formula  case  theory  remark  outward kinetic energy left to the HfFO2 once it has escaped (estimated after a recoil of 29.79 eV) [eV]
hydroxylated monoclinic HfO₂(1̄11) (2.3 terminal and 2.3 bridging OH per nm²) with OH replaced by F at 3.1 per nm²  recoil ejection of HfF from the surface, kick along the outward normal to the entire HfF group with the ligands it shares with neighbours, 6 Hf–O and 1 F–Hf surface bonds, Hf 2.66 Å beneath the top atom, cell area 1.31 nm², 0 K  r²SCAN molecular dynamics  not checked against measurements  9.28